r2SCAN+rVV10 gives a sheet of SnSb2Te4 in R-3m (2 layers) an ionization potential (IP) of 4.72 eV.

PBE+D3 predicts that alpha-quartz beryllium fluoride(0001) in #152 (5.3 Å slab) has an ionization potential (IP) of 9.60 eV.